HSE06 on r2SCAN geometries run on a-InGaZnO (In:Ga:Zn = 1:4:1), Ga atom (bonded to 4 O; 3.13 Å from the defect) at interstitial H (charge -1; as H on metal; nearest metals Ga at 1.7 Å, Zn at 1.9 Å, Zn at 2.6 Å, Ga at 3.1 Å and Ga at 3.3 Å) (remark: such values missed their lab check; a learned potential made the glass; usually not the lowest form at this charge) finished: C_Q (e²qQ/h) of ⁷¹Ga = -15.7 MHz
PBEsol at r2SCAN's lattice run on beta-Ga2O3, beryllium-chlorine pair (Be(Ga)–Cl(O)), charge +2, at a 4-fold site of Ga and a 3-fold site of O, C1 symmetry, local vibrational mode: the 2nd highest of 2 (remark: its lab check passed, but had no case like this; the ground state's spin is unsure; may lie within the host's longitudinal optical band) finished: harmonic wavenumber = 839 cm^-1
harmonic transition-state theory on RPBE//rev-vdW-DF2 run on dissociation of adsorbed SiH2Cl2 into SiH2Cl* and Cl* on Ni-terminated δ-Ni2Si(100) (lattice parameters b < a < c) bearing 13.4 Si atoms per nm², surface cell area 1.05 nm² (remark: the surface itself rearranges) finished: log10 of the site-normalized backward rate constant in s⁻¹ at unit coverages, 300 °C = -2.8, common logarithm of the reaction probability per molecule striking the surface from the gas at 300 °C = -10.0
PBE0-D4//rev-vdW-DF2 run on solid V(S2CNEt2)3, P21/c molecular crystal with 4 formula units in the primitive unit cell (remark: the same calculation in rev-vdW-DF2 missed its lab check on differences between like compounds) finished: sublimation energy at 0 K without ZPE = 181.7 kJ mol⁻¹, enthalpy of sublimation at 298 K, estimated as the static sublimation energy minus 2RT = 176.8 kJ mol⁻¹, dispersion component (D4) of the static energy of sublimation = 185.5 kJ mol⁻¹
DD-r2SCAN run on ZnSe, chlorine-indium pair (Cl(Se)–In(Zn)), most stable geometry for each charge state (remark: the pair may not be bound; not checked against measurements) finished: V_rel (q = +2, EF = VBM) = 22.3 Å³, V_rel (q = +2, EF = CBM) = 44.7 Å³, dΔE_f/dε for (001) in-plane biaxial strain (positive in tension), q = +2, εF = 0 at the VBM = -77 meV/%, lowest slope of formation energy vs. tensile strain among defect orientations, uniaxial stress along [110], charge +2, Fermi level at the valence band maximum = -41 meV/%, upper limit over orientations of the formation energy vs. tensile strain slope, uniaxial stress along [110], charge +2, Fermi energy at the valence band edge = -36 meV/%
rev-vdW-DF2 run on Cd_W in free-standing monolayer 2H-WS2 (remark: a lower bound, as the guest's own compounds aren't counted; not checked against measurements) finished: formation energy E_f of the neutral defect in the W-rich limit, relative to hcp Cd = 5.75 eV, formation energy E_f of the neutral defect in the S-rich limit, relative to hcp Cd = 3.26 eV
PBEsol on HSE06 geometries run on monoclinic ZrO2 (space group #14), yttrium-vacancy pair (Y(Zr)–V(O)), charge 0, spin 1/2, on the O site with 3 Zr at a mean 2.09 Å, about C1 symmetry, nucleus: Zr with 6 O at 2.05 to 2.27 Å, 3.49 Å from the atom with the most spin (remark: hardly checked against measurements for such a metal; much of the isotropic part may be the PAW potential's error; the isotropic part is numerically unsure by about 3 MHz; the orbital term is left out, and may be large; the isotropic part lacks core polarization) finished: ⁹¹Zr Fermi contact term A_iso = -40.8 MHz
optB88-vdW//rev-vdW-DF2 run on reaction Mo(CH2CHCHCH2)3* + O* → Mo(CH2CHCHCH2)2(CH2CHCCH2)* + OH* on Mo(110) precovered with 9.1 O per nm², surface cell area 1.75 nm² (remark: the same calculation in rev-vdW-DF2 missed its lab check on clean surfaces' barriers) finished: transition-state energy relative to the separately adsorbed reactants = 1.36 eV
r2SCAN+rVV10//rev-vdW-DF2 run on SiH2I2 adsorbed on Si-terminated C54-TiSi2(111) precovered with 10.3 CH3 per nm², 1.36 nm² cell (remark: the same calculation in rev-vdW-DF2 missed its lab check on clean surfaces; the surface itself rearranges; the layer rearranges into a lower form than its reference; a pose with a barely broken bond is lower; an adsorbed state may be short-lived; it may split as it lands; the layer has a lower arrangement that the search missed; may include a further rebuilding of the surface; it binds differently on the clean surface) finished: shift in adsorption energy vs. the clean surface (positive if weaker) = 0.04 eV
DFT-PBEsol run on perfect crystal of hcp Ru, tension normal to (11-22) at 0 K, lateral lattice fixed, no shear, smallest cell so no slip is possible, tensile stress positive finished: normal stress at 0% elongation = 0.1 GPa, normal stress at 3% elongation = 16.8 GPa, normal stress at 6% elongation = 29.4 GPa, normal stress at 9% elongation = 38.6 GPa, normal stress at 12% elongation = 44.8 GPa, normal stress at 15% elongation = 48.8 GPa
HSE06 ΔSCF run on interface model of monoclinic HfO2(001) on a-SiO2, O atom (bonded to 4 Hf at 2.08 to 2.20 Å; 2.7 Å from the defect's centre; 5.2 Å into the monoclinic HfO2 from the interface) at an O vacancy (charge -2; 5.9 Å into the monoclinic HfO2 from the interface) in a stack (remark: atoms' shifts narrowly missed their lab check; one small model of the interface) finished: XPS binding-energy shift of O 1s from the same atom's defect-free value = -0.65 eV
r2SCAN+rVV10 run on Sc-substituted wurtzite ZnO (cation-site fraction 8.33%) with compensating cation vacancies (cation-site fraction 4.17%), unstressed, disorder represented by a single Zn42Sc4O48 quasirandom cell (remark: not checked against measurements; functionals disagree widely) finished: kt2 (electromechanical coupling) = 16.6 %
DFT-HSE06 run on polar orthorhombic (Pca21) HfO2 with Y on 9.38% of the cation sites and V on 9.38% of the cation sites, stress-free, one quasi-random Hf26Y3V3O64 cell (remark: not checked against measurements; the polar phase is strongly distorted) finished: direction-averaged optical permittivity = 4.48
ωB97M-V/SMD//B3LYP-D4 run on breaking of the Sc-O bond in a cluster model of Sc2O3, ScF2(H2O)-OSc(OH)2(H2O), on reaction with F⁻ in the aqueous phase, with 3 extra explicit water molecules and 1 M etchant, route where the new group first attaches to the metal (remark: this method missed its lab check; includes the metal's uptake of water; the metal may hold too few waters; forms with a further bridge, which can be much lower, were left out) finished: electronic energy of the 1st intermediate (target bond intact, non-water ligand added to the metal) minus the sum of the electronic energies of the isolated reactants = -185.2 kJ mol⁻¹, electronic energy of TS2 (2 H transfers) relative to the separated reactants = -124.3 kJ mol⁻¹, ΔEel of INT2 vs. separated reactants (scissile bond intact, new non-aqua ligand on the metal) = -154.6 kJ mol⁻¹, electronic energy of the scandium–oxygen bond cleavage transition state (TS3) referenced to the infinitely separated reactants = -138.8 kJ mol⁻¹
r2SCAN on HSE06 geometries run on AlN, lithium substitutional on aluminum (Li(Al)), charge +1, spin 3/2, about C3v symmetry, nucleus: Al with 4 N at 1.87 to 1.90 Å, 1.9 Å from the atom with the most spin, mean of 6 alike (remark: the isotropic part lacks core polarization) finished: ²⁷Al Fermi contact coupling A_iso = -8.64 MHz, ²⁷Al anisotropic hyperfine constant b (A∥ = a + 2b) = 0.33 MHz
DFT-PBEsol run on magnesium impurity at the Σ5 (210)[001] symmetric tilt boundary in fcc aluminum, 1.12 solutes per nm² of boundary (remark: the same calculation in r2SCAN missed its lab check) finished: strongest-binding-site segregation energy, relative to the most stable site in bulk Al (negative if bound) = -0.33 eV
r2SCAN ΔSCF on r2SCAN+rVV10 geometries run on monoclinic HfO2(001) hydroxylated to 7.6 bridged OH groups/nm², surface Hf atom (bonded to 6 O, and to F of the adsorbate; 1.1 Å below the adsorbate-free surface's top heavy atom) beside intact adsorbed XeF2, areal coverage of 0.95 per square nanometer (remark: its lab check passed, but had no case like this; at best metastable, as a reacted form is lower; less sure for a transition metal in a compound) finished: Hf 4f7/2 BE shift from the substrate signal = 0.05 eV, initial-state term of ΔEB(Hf 4f7/2) relative to the substrate line = -0.15 eV, core-hole screening contribution to the Hf 4f7/2 BE shift relative to the substrate signal = 0.20 eV
r2SCAN ΔSCF on r2SCAN+rVV10 geometries run on bare Si(100), with buckled dimers (p(2×2)), C atom (bonded to 2 H, N and C; C-N 1.46 Å, C-C 1.53 Å; one of 2 alike) of intact adsorbed Hf(NEtMe)4, coverage 0.42 per nm² (remark: not checked against measurements) finished: XPS chemical shift of C 1s vs. C bonded to 2 H, N and C in Hf(NEtMe)4(g) = -0.23 eV, initial-state part of the C 1s binding-energy shift relative to C bonded to 2 H, N and C in gaseous Hf(NEtMe)4 = 1.14 eV, final-state term of the C 1s CLS (total minus initial-state part) relative to C bonded to 2 H, N and C in gaseous TEMAH = -1.37 eV
r2SCAN+rVV10 run on α-cristobalite SiO2(101) with 4.9 single silanols per nm², band of the rock of CH3 bonded to Hf (the lower in wavenumber of 2 such; one mode per cell) at the reacting site after the step O-H* + HfCp2Me2 → O-Hf(C5H5)2Me* + CH4, 1.6 nm² cell (remark: not checked against measurements; the product may have lower forms; less sure, as it couples to atoms that were held) finished: IIR per cell (E ⊥ surface) = 5.4 km/mol
optB88-vdW on rev-vdW-DF2 geometries run on bare RuO2(110) surface, ordered monolayer of the thiol C18H38S (R-SH → RS* + H*, R = octadecyl, H* on a surface anion) (remark: this kind of calculation missed its lab check; r2SCAN+rVV10's magnetism here may be an artefact; at one density or more, without spin, though the layer may be magnetic) finished: optimal packing density among 2.55, 3.4 and 5.1 (lowest energy per molecule) = 2.55 molecules/nm²
r2SCAN+rVV10//rev-vdW-DF2 run on decomposition of HCOOH* to CHOH* + O* over Rh(111) in the presence of coadsorbed cyclopentadienyl (Cp) at 1.3 nm⁻², surface cell area 1.57 nm² (remark: the same calculation in rev-vdW-DF2 missed its lab check on clean surfaces' barriers; any barrier to entering the layer is left out; the slab's lower magnetic state isn't used) finished: energy of the activated complex relative to the reactant in the gas phase = 0.07 eV
HSE06 on r2SCAN geometries run on a-InGaZnO (In:Ga:Zn = 1:2:1), O atom (neighbours Ga at 1.85 Å (which has 3 O), Ga at 1.91 Å (4 O), Ga at 2.04 Å (5 O); 2.05 Å from the defect) at an O vacancy with one H 2.0 Å away (charge 0; as H on metal; the missing O was bonded to 2 Ga and 1 Zn; the metals nearest to the vacant site are Ga at 1.6 Å, Zn at 2.1 Å, Ga at 2.3 Å, Ga at 3.1 Å and Zn at 3.1 Å) (remark: not checked against measurements; a learned potential made the glass; this form is never the stable one in HSE06) finished: ¹⁷O Fermi contact term = -34.8 MHz, smallest-magnitude principal value of the ¹⁷O hyperfine tensor = -26.0 MHz, intermediate-magnitude ¹⁷O A-tensor principal component = -26.6 MHz, principal ¹⁷O hyperfine coupling constant of largest magnitude = -51.9 MHz
DD-PBE0 on HSE06 geometries run on GaN, iron-magnesium pair (Fe(Ga)–Mg(Ga)), charge state 0, S = 2, approximately Cs symmetry finished: total spin-up minus spin-down population of the Fe atoms = 3.61 electrons, total spin-up minus spin-down population of the Ga atoms = 0.13 electrons, total spin-up minus spin-down population of the Mg atoms = 0.00 electrons, total spin-up minus spin-down population of the N atoms = 0.26 electrons
rev-vdW-DF2//r2SCAN+rVV10 run on bare anatase TiO2(001), etch step F2(g) → F (on 1 O and 2 Ti) + F (on 1 Ti), with the surface's Ti-O parted (F2 breaking its F-F bond), 1.28 nm² cell (remark: not checked against measurements; the surface is metastable, as it has a lower form) finished: reaction energy from the separated reactants to the product = -3.28 eV